DFT results

formula  symmetry  system  theory  remark  E_form [eV atom⁻¹]
rhombohedral CaCu₄P₂  R3̄m  -  DFT-PBEsol  -  -0.45
orthorhombic Co₇AgCuSn₃  Imm2  -  DFT-PBEsol  -  0.12
tetragonal Ti₈AgAuAl₆  I4/mmm  -  DFT (r2SCAN)  -  -0.39
tetragonal TiNi₄In₃  I4/mmm  -  DFT (LDA)  doubtful: it includes the strain energy of another functional's geometry  -0.28
In4BaAs2  R-3m  -  DFT-PBEsol  -  -0.24
monoclinic Sn₃HfSSe₇  Cm  -  mBEEF  doubtful: it includes the strain energy of another functional's geometry  -0.58
tetragonal PdNiSn₄  P4/mmm  -  DFT-PBEsol  -  -0.33
Mg3Hg4Se7  R3m  R3m order with 29% unlike pairs  DFT (r2SCAN)  -  -0.76
monoclinic Sc₆Fe₃Zn₃BC₂  C2/m  -  PET-OMat-S (machine-learned potential)  -  -0.38
TaAu3Ni  C2/c  -  DFT (r2SCAN)  -  -0.04
tetragonal LaNiSi  I4₁md  -  SevenNet-0 (machine-learned potential)  -  -0.74
hexagonal MnGa₂Al₆  P6̄2c  -  DFT (LDA)  doubtful: it includes the strain energy of another functional's geometry  -0.04